Crystal	Case	Functional	Remark	²³Na Fermi contact term [MHz]	b(²³Na) [A∥ = a + 2b] [MHz]
ZnO	complex of a Cu atom occupying a Zn lattice site and a Na atom occupying a Zn lattice site, charge -1, spin 1/2, about Cs symmetry, nucleus: Na with 4 O at 2.18 to 2.22 Å, part of the defect, 3.11 Å from the atom with the most spin	PBEsol on HSE06 geometries	the isotropic part lacks core polarization	0.23	0.88
α-quartz SiO2	complex of an Al atom occupying a Si lattice site and the Na interstitial, charge +1, spin 1/2, about C1 symmetry, nucleus: Na with 6 O at 2.18 to 2.55 Å, part of the defect, 3.45 Å from the atom with the most spin	r2SCAN on HSE06 geometries	HSE06, which gave the structure, may spread the hole too far; the isotropic part lacks core polarization	-0.06	0.33
MgO	complex of a N atom occupying an O lattice site and a Na atom occupying a Mg lattice site, charge -1, spin 1/2, about C4v symmetry, nucleus: Na with 5 O at 2.19 to 2.22 Å and 1 N at 2.21 Å, part of the defect, 2.21 Å from the atom with the most spin	HSE06 hybrid DFT	the isotropic part lacks core polarization	32.0	10.8